CuCoF3 (P-1) | r2SCAN+U | density: 5.10 g/cm³ | energy above competing phases: 44 meV/atom | states at Fermi level: 0.04 per eV per atom
BaMgO2 (P3121) | r2SCAN | density: 4.74 g/cm³ | energy above competing phases: 55 meV/atom | cohesive energy: 5.17 eV/atom
ScSbN (C2/m) | r2SCAN+rVV10 | density: 5.68 g/cm³ | energy above competing phases: 43 meV/atom | cohesive energy: 5.40 eV/atom | states at Fermi level: 0.16 per eV per atom
BiMnF6 (P4_2/m) | r2SCAN+U+rVV10 | density: 6.38 g/cm³ | energy above competing phases: 49 meV/atom
Cu5GaO4 (P-3m1), spin-unpolarized | r2SCAN | density: 6.39 g/cm³ | cohesive energy: 4.20 eV/atom
PbCu2O3 (C2/c) | r2SCAN+U | density: 7.76 g/cm³
LaTi4Pd2 (P42/mnm) | r2SCAN | density: 6.46 g/cm³ | energy above competing phases: 92 meV/atom | cohesive energy: 4.75 eV/atom | states at Fermi level: 0.78 per eV per atom
LaPtNbO6 (P2_1/c) | r2SCAN | density: 7.48 g/cm³ | energy above competing phases: 46 meV/atom | cohesive energy: 6.12 eV/atom
Ni2Bi (C2/m) | r2SCAN+rVV10 | density: 10.58 g/cm³ | energy above competing phases: 41 meV/atom | cohesive energy: 4.08 eV/atom | states at Fermi level: 0.85 per eV per atom
ordered Mg0.5Cd0.5Se (Pna2_1) | r2SCAN+rVV10 | density: 4.50 g/cm³ | energy above competing phases: 11 meV/atom | cohesive energy: 3.23 eV/atom
HgAs2S4 (C2) | r2SCAN | density: 4.36 g/cm³ | energy above competing phases: 31 meV/atom | cohesive energy: 2.71 eV/atom
Y3Rh2Ge (C2/c) | r2SCAN | density: 6.88 g/cm³ | energy above competing phases: 69 meV/atom | cohesive energy: 5.39 eV/atom | states at Fermi level: 0.61 per eV per atom
BiPtAlSe4 (P-1) | r2SCAN+rVV10 | density: 7.06 g/cm³ | energy above competing phases: 149 meV/atom | cohesive energy: 3.81 eV/atom
CaMn2O4 marokite | r2SCAN+U | density: 4.64 g/cm³ | energy above competing phases: -47 meV/atom; vs experiment: density = 4.63 g/cm³ (marokite, single crystal, X-ray density)
ordered Mg0.25Zn0.75O (I4/mmm) | r2SCAN | density: 6.14 g/cm³ | energy above competing phases: 74 meV/atom | cohesive energy: 4.08 eV/atom
Ca3Ag4Si3 (Immm) | r2SCAN | density: 4.96 g/cm³ | energy above competing phases: 64 meV/atom | cohesive energy: 3.51 eV/atom | states at Fermi level: 0.40 per eV per atom
CuCoInO4 (Imma) | r2SCAN+U | density: 6.54 g/cm³ | energy above competing phases: 110 meV/atom
PdAl2O4 (P-1) | r2SCAN | density: 5.17 g/cm³ | energy above competing phases: 178 meV/atom | cohesive energy: 5.59 eV/atom
SrRh2Ge4 (P6_3/mmc) | r2SCAN | density: 7.23 g/cm³ | energy above competing phases: 101 meV/atom | cohesive energy: 4.53 eV/atom | states at Fermi level: 0.35 per eV per atom
Sc2Au3P4 (R-3m) | r2SCAN+rVV10 | density: 7.28 g/cm³ | energy above competing phases: 252 meV/atom | cohesive energy: 4.34 eV/atom | states at Fermi level: 0.19 per eV per atom
BaYNiO4 (P212121) | r2SCAN+U | density: 6.18 g/cm³ | energy above competing phases: 94 meV/atom
titanite-type MnSi2O5 | r2SCAN+U | density: 4.08 g/cm³ | energy above competing phases: 73 meV/atom
YFeSi2 (Cmcm) | r2SCAN | density: 4.98 g/cm³ | energy above competing phases: 27 meV/atom | cohesive energy: 5.13 eV/atom | states at Fermi level: 0.30 per eV per atom
Ga2SiO5 (Pnma) | r2SCAN | density: 4.57 g/cm³ | energy above competing phases: 18 meV/atom | cohesive energy: 5.49 eV/atom